DFT results

compound  system  theory  remark  ΔE_uptake of the ligand [eV]
LaCl3(10-10)  reaction La(PF3)* + PF3(g) → La(PF3)2* at a top La atom (originally bonded to 8 Cl), 1.96 nm² cell  r2SCAN+rVV10  not checked against measurements; a state may be metastable  0.62